According to r2SCAN+U, the iron tin fluoride FeSn₂F₁₁ (Ibam, No. 72) has an electron effective mass for density of states calculations of 32 m_e, an effective density of states in the conduction band at 300 K of 4.6e+21 cm⁻³, an energy offset of the next same-spin conduction band of 0.08 eV, an effective mass (holes) of 8.2 m_e, a DOS effective mass m*_DOS (holes) of 9.6 m_e and an effective density of states for holes at T = 300 K of 7.4e+20 cm⁻³.
At the r2SCAN+rVV10 level, C13H16O3Si (Cc) shows an electron effective mass for density of states calculations of 15 m_e, an effective density of states in the conduction band at 300 K of 1.5e+21 cm⁻³, a gap to the next-higher conduction band of 0.00 eV, an effective mass (holes) of 24 m_e, a DOS effective mass m*_DOS (holes) of 15 m_e and an effective density of states for holes at T = 300 K of 1.4e+21 cm⁻³.
According to r2SCAN+rVV10, K2SrNpBr8 (P2/m) has an electron effective mass for density of states calculations of 8.0 m_e, an effective density of states in the conduction band at 300 K of 5.6e+20 cm⁻³, an energy offset of the next same-spin conduction band of 0.00 eV, an absolute energy difference between the majority- and minority-spin conduction band edges of 0.63 eV, an effective mass (holes) of 21 m_e and a DOS effective mass m*_DOS (holes) of 10 m_e.
At the r2SCAN+rVV10 level, the francium palladium sulfide Fr₂Pd₃S₄ (Fmmm, No. 69) shows an electron effective mass for density of states calculations of 3.8 m_e, an effective density of states in the conduction band at 300 K of 1.9e+20 cm⁻³, a gap to the next-higher conduction band of 0.17 eV, an effective mass (holes) of 3.9 m_e, a DOS effective mass m*_DOS (holes) of 3.2 m_e and an effective density of states for holes at T = 300 K of 1.4e+20 cm⁻³.
At the r2SCAN level, B₂CdHfO₆ (R3̄, No. 148) shows an electron effective mass for density of states calculations of 0.59 m_e, an effective density of states in the conduction band at 300 K of 1.1e+19 cm⁻³, a gap to the next-higher conduction band of 1.39 eV, an effective mass (holes) of 1.3 m_e, a DOS effective mass m*_DOS (holes) of 3.0 m_e and an effective density of states for holes at T = 300 K of 1.3e+20 cm⁻³.
At the r2SCAN level, LiTlPu2O8 (Cmmm) shows an electron effective mass for density of states calculations of 4.7 m_e, an effective density of states in the conduction band at 300 K of 2.6e+20 cm⁻³, an energy offset of the next same-spin conduction band of 0.15 eV, an effective mass (holes) of 5.7 m_e, a DOS effective mass m*_DOS (holes) of 11 m_e and an effective density of states for holes at T = 300 K of 8.9e+20 cm⁻³.
According to r2SCAN, B₂CsO₆Ta (Pmn2₁, No. 31) has an electron effective mass for density of states calculations of 0.81 m_e, an effective density of states in the conduction band at 300 K of 1.8e+19 cm⁻³, a gap to the next-higher conduction band of 0.27 eV, an effective mass (holes) of 2.6 m_e, a DOS effective mass m*_DOS (holes) of 5.7 m_e and an effective density of states for holes at T = 300 K of 3.4e+20 cm⁻³.
At the r2SCAN+U level, SrCr10O15 (Cmce) shows an electron effective mass for density of states calculations of 5.7 m_e, an effective density of states in the conduction band at 300 K of 3.4e+20 cm⁻³, an energy offset of the next same-spin conduction band of 0.00 eV, an effective mass (holes) of 16 m_e, a DOS effective mass m*_DOS (holes) of 8.6 m_e and an effective density of states for holes at T = 300 K of 6.4e+20 cm⁻³.